GGA-PBEsol run on Heusler GdPd2In, Gd-site Y (Y_Gd), site fraction 1/8 finished: density of states N(E) averaged over approximately E_F ± 0.4 eV = 0.585 states/eV per atom, spin polarisation in the vicinity of the Fermi level = -3.42 %, net magnetic moment of the simulation cell (spin only) = 50.05 Bohr magnetons, maximum site-projected spin moment = 6.995 Bohr magnetons
r²SCAN run on SrCaIrRh3 (No. 160) finished: density of states N(E) averaged over approximately E_F ± 0.4 eV = 0.986 states/eV per atom, excess enthalpy over a mechanical mixture of R-3m Ca2IrRh3 and R-3m Sr2IrRh3 = 11.47 meV/atom